Computed values

Compound	Symmetry	System	Method	Remark	Result
interstitial O in amorphous InGaZnO4 of low density (4.75 g/cm³)	-	at a site where it rests at charge 0 as a peroxide ion, with O bonded to Zn at 1.92 Å, In at 2.20 Å, and O bonded to In at 2.14 Å, In at 2.31 Å, Fermi level at the conduction band minimum, against ½O2	DFT (r2SCAN)	a learned potential made the glass; not checked against measurements, and a related check on crystals missed; one site in one model; includes a lasting rearrangement of the glass	formation energy in charge state -2 -1.02 eV
B on Si's site with added H near the interface of SiO2 on Si(001)	-	7.8 Å into the Si from interface 1	hybrid DFT (HSE06)	one site in one model; shallow levels aren't counted	Fermi-level-independent charge state within the band gap of Si 0.00 e
alpha-quartz silica	P3221	N_O-Na_i complex, charge +1, spin 1/2, about C1 symmetry, nucleus: Na with 5 O at 2.16 to 2.53 Å and 1 N at 2.43 Å, part of the defect, 2.43 Å from the atom with the most spin	DD-PBE0 on HSE06 geometries	the isotropic part lacks core polarization	²³Na isotropic hyperfine coupling constant -4.82 MHz; ²³Na axial hyperfine parameter b (with A∥ = a + 2b) 0.70 MHz
diamond (carbon)	-	O_C-Sn_C complex, charge +1, spin 1/2, about Cs symmetry, nucleus: Sn with 1 O at 1.88 Å and 5 C at 1.88 to 2.58 Å, part of the defect, 2.61 Å from the atom with the most spin	PBEsol on HSE06 geometries	-	Voronoi spin population of the atom 0.019 electrons
lithium fluoride	Fm-3m	under [110] uniaxial tensile stress	RPBE	past the first instability in r2SCAN	true tensile stress at 15% strain 7.92 GPa; true tensile stress at 17.5% strain 8.26 GPa; true tensile stress at 20% strain 8.44 GPa; true tensile stress at 22.5% strain 8.46 GPa; true tensile stress at 25% strain 8.37 GPa; true tensile stress at 27.5% strain 8.17 GPa
a-InZnO (In:Zn = 5:1)	-	In atom (neighbours O at 2.14, 2.19, 2.23, 2.27 and 2.50 Å; H at 1.79 Å; nearest metal In at 3.30 Å; 1.79 Å from the defect) at interstitial H (charge -1; as H on metal; nearest metals In at 1.8 Å, In at 2.2 Å, In at 2.8 Å, In at 3.0 Å and In at 3.3 Å)	HSE06 ΔSCF on r²SCAN geometries	not checked against measurements; a learned potential made the glass; the structure isn't a minimum in HSE06; usually not the lowest form at this charge; without the cell's charged background, about 0.2 eV higher per unit of positive charge	In 3d BE shift vs. mean In BE of the defect-free film -0.11 eV
cleavage of the In–O bond by aqueous HF2⁻ in the InCl2(H2O)-OIn(OH)2(H2O) cluster model of In2O3	-	with 3 extra explicit water molecules and 1 M etchant, route where the new group first attaches to the metal	PBE0-D3(BJ)/SMD//B3LYP-D4	this method missed its lab check; the change with temperature is unreliable; the metal has fewer neighbors than in many solids, so may react far more easily than its film; the metal may hold too few waters; ωB97M-V's barriers on metals are below measured ones; forms with a further bridge, which can be much lower, were left out	log10 of the reaction rate per bond in 1/s from the Eyring equation at 80 °C with 1 M etchant 6.4
V_O with 2 added F near the a-La2O3/a-SiO2 interface	-	1.8 Å into the a-La2O3 from interface 1	DFT (r2SCAN)	one site in one model; a metastable level in HSE06; includes a wider rearrangement of the stack; involves a charge at which the stack's own anions bond to each other; the same calculation in HSE06 missed its lab check	+2/+1 trap level above the valence band edge of amorphous La2O3 1.11 eV
hexagonal gallium nitride	-	Ca_Ga-Fe_Ga complex, charge -1, spin 5/2, about Cs symmetry, nucleus: Ga with 4 N at 1.90 to 1.96 Å, 3.21 Å from the atom with the most spin, mean of 2 alike	DD-PBE0 on HSE06 geometries	-	CQ(⁶⁹Ga) -9.83 MHz; Voronoi spin population of the atom 0.017 electrons
gaseous LaH(iPr)2⁻	-	doublet, rearranged, anion of: hydridodiisopropyllanthanum	ωB97X-D3(BJ)	-	closest La-H distance 2.231 Å; closest La-C distance 2.507 Å
P migration (outward) at ZrSi2(021) (Si termination)	-	lattice axes ordered c < a < b, 1.6 P/nm², outward from the preferred site in the top 2.58 Å to the preferred surface site	rev-vdW-DF2	not checked against measurements; a whole plane shifted sideways, so it may depend on the slab's size; metastable, as a structure with a displaced host atom lies over 1 eV lower; the saddle leads to a state with a displaced host atom; not the effective barrier, as the route passes a lower minimum that would trap the atom	transition-state energy relative to the initial state, excluding zero-point energy 0.28 eV
a-In–Ga–Zn–O with cation ratio In:Ga:Zn = 2:1:3	-	Ga atom (bonded to 4 O; 3.04 Å from the defect) at interstitial H (charge -1; as H on metal; nearest metals Zn at 1.6 Å, Zn at 1.7 Å, Ga at 2.5 Å, Zn at 2.5 Å and Ga at 3.0 Å)	LAK on r²SCAN geometries	such values missed their lab check; a learned potential made the glass; usually not the lowest form at this charge	gallium-71 quadrupolar coupling C_Q 19.6 MHz
AlH(CH3)2Cl(ads) → AlH(CH3)2(ads) + Cl(ads) on Al-terminated Ni2Al3(10-11)	-	-	harmonic transition-state theory on optB88-vdW//rev-vdW-DF2	the same calculation in rev-vdW-DF2 missed its lab check on barriers; an earlier saddle may be higher	log10 of the rate constant of the forward reaction in s⁻¹ at 200 °C 10.6; log10 of the rate constant of the forward reaction in s⁻¹ at 300 °C 10.9; log10 of the rate constant of the forward reaction in s⁻¹ at 400 °C 11.1; log10 of the reverse rate constant in s⁻¹ at 300 °C, per site at unit coverages 9.3
perovskite (SrTiO3)_8 containing 4 substitutional Ba at Sr positions	-	one quasi-random cell, (110) film at 0% biaxial strain, space group Cc	DFT (LDA)	not checked against measurements; for one orientation of the dopants	energy of the strained cell relative to the stress-free cell -0.3 meV per formula unit; mean of the two in-plane principal stresses (tension taken as positive) 0.0 GPa
amorphous In-Ga-Zn oxide (In:Ga:Zn = 1:3:6)	-	Ga atom (bonded to 4 O at 1.82 to 1.87 Å), defect-free, quenched sample 6	r²SCAN with semicore states	such values missed their lab check; a learned potential made the glass	gallium-71 quadrupolar coupling C_Q 10.9 MHz
wurtzite AlN	P63mc	Na on Al's site, charge +2, spin 1, about C3v symmetry, nucleus: N with 3 Al at 1.89 to 1.92 Å and 1 Na at 2.21 Å, with the most spin, mean of 3 alike	PBEsol on HSE06 geometries	the ground state is unsure; may be spin-contaminated	isotropic ¹⁴N hfcc 6.54 MHz; ¹⁴N anisotropic hyperfine constant b (A∥ = a + 2b) 13.8 MHz; quadrupolar coupling constant CQ for nitrogen-14 4.26 MHz; Voronoi spin population of the atom 0.600 electrons
HCOOH* → COOH* + H* on Mo(110) precovered with 6.2 O/nm²	-	1.12 nm² of surface per periodic cell	RPBE//rev-vdW-DF2	not checked against measurements	energy of reaction with all species adsorbed separately -0.51 eV
diamond-cubic germanium	-	Bi_Ge-P_Ge complex, M_tot = 1 μ_B at q = +1, M_tot = 0 μ_B at q = 0	DD-r²SCAN	one charge is never the lowest (negative U); it has rearranged away from the named sites	generalized coordinate change ΔQ, charge states +1/0 6.33 amu^½ Å; largest single-atom relaxation between charge states +1 and 0 0.76 Å
beta-silicon carbide	-	B_Si-B_Si complex, 3C polytype, charge -1, spin 1/2, about Cs symmetry, nucleus: Si with 4 C at 1.87 to 1.90 Å, 1.87 Å from the atom with the most spin, mean of 2 alike	r²SCAN on HSE06 geometries	the isotropic part lacks core polarization	²⁹Si isotropic hf coupling (Axx + Ayy + Azz)/3 27.4 MHz; ²⁹Si anisotropic hyperfine parameter b (with A∥ = a + 2b) 0.88 MHz
nitrogen on the oxygen site near the Al2O3/GaN(0001) interface	-	Al2O3/GaN interface #2 (N-polar, (000-1)), 1.8 Å on the amorphous Al2O3 side, bonded to 3 Al	DFT (r2SCAN)	one site in one model; shallow levels aren't counted; the defect moves or rebonds away from this site	lowest-energy charge state with the Fermi level at the GaN valence band edge 0.00 e; q (EF at GaN CBM) -1 e
rutile tin dioxide	-	S_O center, charge-neutral	hybrid DFT (HSE06)	-	distance between S and its nearest Sn neighbour 2.31 Å; bond-stretching force constant k between S and its nearest Sn neighbor 13.6 eV/Å²; distance from S to each of its 2nd to 3rd closest Sn neighbors 2.33 Å; S–Sn stretching force constant for the 2nd to 3rd nearest Sn atoms 12.5 eV/Å²; distance between S and its nearest O neighbour 2.81 Å; bond-stretching force constant k between S and its nearest O neighbor 4.2 eV/Å²
gaseous PdMe2(PMe3)	-	name: dimethyl(trimethylphosphine)palladium	ωB97M-V//ωB97X-D3(BJ)	-	contribution of carbon 2p atomic orbitals to the molecular orbital that loses an electron on vertical ionization 54 %; contribution of palladium 4d atomic orbitals to the molecular orbital that loses an electron on vertical ionization 35 %; r.m.s. radius of the orbital that loses an electron on vertical ionisation 1.7 Å
Si(111) covered by 1 ML Cl (one per top Si atom)	-	etch step Cl(g) → Cl (on the site's own Si), with the surface's Si-Si and Si-Si (the named bond) parted, and Si-Cl formed (the first reaction of Cl• near the Si-Si back bond of (*Si)2SiCl2; once the site has reacted with 1 Cl2), simulation cell with a 1.15 nm² cross-section parallel to the surface	transition-state theory on rev-vdW-DF2//r²SCAN+rVV10	r2SCAN+rVV10 missed its lab check on barriers; an adsorbed atom starts beneath the surface; another bond may react more easily; includes the strain of a crowded layer; semilocal DFT tends to lower or remove radicals' barriers	base-10 logarithm of the forward rate constant in s⁻¹ at 25 °C, with the adsorbed state as the initial state 9.3; base-10 logarithm of the forward rate constant in s⁻¹ at 250 °C, with the adsorbed state as the initial state 10.5; base-10 logarithm of the forward rate constant in s⁻¹ at 600 °C, with the adsorbed state as the initial state 11.2
gaseous Mg(EtCp)F	-	name: (ethylcyclopentadienyl)fluoromagnesium	CCSD(T)//ωB97X-D3(BJ)	not checked against measurements	first vertical ionization energy 8.81 eV; adiabatic ionization energy 8.40 eV; adiabatic electron affinity EA_ad 0.20 eV; E(neutral) − E(anion) at the anion's equilibrium geometry 0.96 eV
β-Si3N4(0001) with 6.0 NH2/nm² and 6.0 NH/nm²	-	band of the twist of NH2 bonded to Hf and Si (mixed with the N-N stretch of NH2 bonded to Hf and N; wag of NH2 bonded to Hf and N; the higher in wavenumber of 2 such; 2 modes per cell) at the reacting site after the step N-HfCl3* + N2H4 → N-HfCl2(NHNH2)* + HCl (earlier: HfCl4 binds at N-H and loses Cl as HCl), cell covering 1.5 square nanometres	r²SCAN+rVV10	such values missed their lab check in r2SCAN+rVV10; the product may have lower forms	harmonic wavenumber of the lowest mode in the band 1032 cm-1; harmonic wave number of the uppermost mode in the band 1043 cm-1; harmonic infrared absorption frequency for surface-normal polarisation 1038 cm-1; harmonic wavenumber for an electric field parallel to the surface 1032 cm-1
ruthenium	P63/mmc	ordered alloy with Hf substituting for 1 of 16 Ru atoms, charge-neutral Ru15Hf cell with P-6m2 symmetry, under [0001] uniaxial tensile stress, remaining stresses zero	DFT (r2SCAN)	run without spin, though a magnetic state lies lower at the highest stress	true tensile stress at 15% strain 33.4 GPa
monoclinic ZrO2	P21/c	Ti on Zr's site next to Y on Zr's site, charge 0, spin 1/2, about C1 symmetry, nucleus: Ti with 6 O at 1.85 to 2.14 Å, part of the defect, 2.85 Å from the atom with the most spin	DD-PBE0 on HSE06 geometries	not checked against measurements; a lower, rearranged state exists	nuclear quadrupole coupling constant CQ of ⁴⁷Ti -14.0 MHz
Si28B6P4O75 glass (a borophosphosilicate with Si, B and P in the atomic proportions 14:3:2)	-	reaction P=O + HCl → P(Cl)-OH of one molecule with one P=O bond, lowest value found among bonds of this type	PBE0-D3(BJ) on r²SCAN+rVV10 geometries	the same calculation in r2SCAN+rVV10 missed its lab check on reaction energies; the glass is a bond-switching model	ΔrE relative to the infinitely separated molecule and glass, negative if exoergic 0.29 eV
Si2N2O	-	recoiling Si atom, sinoite structure, axes c < b < a, bonded to 3 N and 1 O, 200-atom cell at 0 K, kicked along [-0.32 1 -0.84], 36° from pointing at a bonded neighbour, on a line that passes 1.0 Å from the O atom 3.6 Å ahead, one trajectory after a recoil of 61.6 eV	r²SCAN molecular dynamics	-	distance of the primary knock-on atom (PKA) from its initial position at 413.66 fs 4.44 Å; distance of the primary knock-on atom (PKA) from its initial position at 619.76 fs 3.62 Å
vacant O site near the boundary between HfO2 and GaN(0001)	-	HfO2/GaN interface #1 (Ga-polar, (0001)), 3.3 Å on the amorphous HfO2 side, bonded to 4 Hf	HISS	one site in one model; a metastable level in HSE06; not converged with the cell's size; the same calculation in HSE06 missed its lab check	+1/0 trap level above the GaN valence band edge 3.33 eV
a-InZnO (In:Zn = 2:1)	-	In atom (bonded to 4 O; 3.04 Å from the defect) at an O vacancy (charge +2; the missing O was bonded to 3 In and 1 Zn; nearest metals In at 2.3 Å, Zn at 2.4 Å, In at 2.7 Å, In at 2.8 Å and In at 3.0 Å)	LAK on r²SCAN geometries	such values missed their lab check, which had only other elements; a learned potential made the glass; includes a lasting rearrangement of the glass	¹¹⁵In quadrupolar coupling constant C_Q -283 MHz
zinc blende Al0.67Sc0.33N with Zn on 2.08% of the cation sites and Hf on 2.08% of the cation sites	-	stress-free, one quasi-random Al30Sc16HfZnN48 cell	r²SCAN+rVV10	not checked against measurements	lattice constant a 4.547 Å